compound; system; functional; remark; result
antipolar o-Hf0.5Zr0.5O2 (Pbca) with 6.25% Sc cation substitution compensated by 1.56% vacancies on the O sublattice; clamped to the polar phase's (001) plane at -1% biaxial strain, in its own lowest orientation, one quasi-random Hf15Zr15Sc2O63 cell; r2SCAN+rVV10; -; "ECN of Sc 6.3; mean bond length of scandium atoms 2.134 Å; ECN of Hf 6.8; mean bond length of hafnium atoms 2.126 Å; ECN of Zr 6.7; mean bond length of zirconium atoms 2.138 Å"
rutile cell of 8 TiO2 formula units with 2 Ti replaced with Sc and 1 O atom removed; lowest arrangement found, (101) film clamped to the lattice of MoO2, space group P1; r2SCAN+rVV10; not checked against measurements; "ECoN(Sc) 5.9; maximum scandium offset with respect to its site in the ideal structure 0.13 Å; maximum oxygen offset with respect to its site in the ideal structure 0.19 Å"
polar orthorhombic (Pca21) ZrO2 with Sc on 6.25% of the cation sites and compensating vacancies on 1.56% of the O sites; clamped to the polar phase's (111) plane at +1% biaxial strain, in its own lowest orientation, one quasi-random Zr30Sc2O63 cell; r2SCAN+rVV10; -; "ECN of Sc 6.1; mean bond length of scandium atoms 2.142 Å; ECN of Zr 6.6; mean bond length of zirconium atoms 2.147 Å; ECN of O 3.4; mean bond length of oxygen atoms 2.147 Å"
P21/c monoclinic phase of ZrO2 with Sc dopants at 12.5% of cation sites and charge-neutralizing O vacancies at 3.12% of sites; stress-free, one quasi-random Zr28Sc4O62 cell; r2SCAN+rVV10; -; "ECN of Sc 6.2; mean bond length of scandium atoms 2.125 Å; ECN of Zr 6.5; mean bond length of zirconium atoms 2.134 Å; ECN of O 3.4; mean bond length of oxygen atoms 2.135 Å"
HfO2 in the orthorhombic Pbcn structure with 12.5% Sc and 12.5% Ta substitution on the cation sublattice; stress-free, one quasi-random Hf24Sc4Ta4O64 cell; r2SCAN+rVV10; -; "ECN of Sc 5.8; mean bond length of scandium atoms 2.104 Å; ECN of Hf 5.8; mean bond length of hafnium atoms 2.077 Å; ECN of Ta 5.7; mean bond length of tantalum atoms 1.983 Å"
polar orthorhombic (Pca21) HfO2 with Sc on 6.25% of the cation sites and compensating vacancies on 1.56% of the O sites; stress-free, one quasi-random Hf30Sc2O63 cell; r2SCAN+rVV10; -; "ECN of Sc 6.2; mean bond length of scandium atoms 2.136 Å; ECN of Hf 6.7; mean bond length of hafnium atoms 2.128 Å; ECN of O 3.4; mean bond length of oxygen atoms 2.128 Å"
ZrO2, tetragonal, S.G. P42/nmc, cation sites 6.25% Sc and 6.25% V; stress-free, one quasi-random Zr28Sc2V2O64 cell; r2SCAN+rVV10; -; "ECN of Sc 6.4; mean bond length of scandium atoms 2.169 Å; ECN of Zr 6.5; mean bond length of zirconium atoms 2.143 Å; ECN of V 4.0; mean bond length of vanadium atoms 1.744 Å"
monoclinic (P21/c) HfO2 with Sc on 6.25% of the cation sites and compensating vacancies on 1.56% of the O sites; clamped to the polar phase's (001) plane at -3% biaxial strain, in its own lowest orientation, one quasi-random Hf30Sc2O63 cell; r2SCAN+rVV10; -; "ECN of Sc 6.0; mean bond length of scandium atoms 2.092 Å; ECN of Hf 6.6; mean bond length of hafnium atoms 2.096 Å; ECN of O 3.4; mean bond length of oxygen atoms 2.096 Å"